Calculated properties

formula & theory & remark & work of separation [J m⁻²] \\
\hline
Σ13 (001) twist grain boundary in fcc Cu & RPBE & not checked against measurements & 1.92 \\